{"formula": "NiCo3Mn4", "sg": "P4/mmm", "case": "(1 1 0) surface, slab thickness = 10.0 Å", "xc": "HSE06", "net magnetic moment [μB/atom]": 2.59}